compound, system, functional, remark, Zr 3d5/2 BE shift from the substrate signal [eV]
monoclinic ZrO2(-111) hydroxylated to 4.5 bridged OH groups/nm², "surface Zr atom (bonded to 6 O, and to N of the adsorbate; 1.6 Å below the adsorbate-free surface's top heavy atom) beside intact adsorbed 1,2,4-triazole, coverage = 0.75/nm2", HSE06 ΔSCF on r2SCAN+rVV10 geometries, "its lab check passed, but had no case like this; less sure for a transition metal in a compound", -0.23